Calculated properties

[B3PW91] ZrRb2ClI4Br (#107) (remark: doubtful: the cell and its end members may not have kept one structure): Rb2ZrClBr5–Rb2ZrClI5 mixing energy (I4mm endmembers as reference) = -1.141 meV/atom
[B3PW91] Rb2ZrClI2Br3 (Fmm2) (remark: doubtful: the cell and its end members may not have kept one structure): Rb2ZrClBr5–Rb2ZrClI5 mixing energy (I4mm endmembers as reference) = 1.888 meV/atom